Computed values

Compound & Case & Functional & Remark & Result \\
\hline
indium gallium oxide (amorphous, 2 In per 1 Ga) & O atom (bonded to 2 In and 2 Ga; 3.30 Å from the defect) at interstitial H (charge +1; as a hydroxyl; nearest metals In at 2.3 Å, Ga at 2.4 Å, Ga at 2.7 Å, In at 3.0 Å and In at 3.2 Å) & DFT-r2SCAN & such values missed their lab check; a learned potential made the glass; the sign means little, as η is near 1 & ¹⁷O NMR quadrupolar coupling parameter C_Q -2.07 MHz; EFG tensor asymmetry 0.95 \\
pristine NiAl(110) & ordered monolayer of the phosphonic acid C18H39O3P (R-PO(OH)2 → RPO3* + H2, R = octadecyl), 3.46 molecules per square nanometre, with 2 in the computational cell & rev-vdW-DF2 & this kind of calculation missed its lab check; the molecules pull a cation off the surface, and may etch it & monolayer height, measured from the uncoated surface's highest atom to the molecules' highest atom with H omitted 17.0 Å \\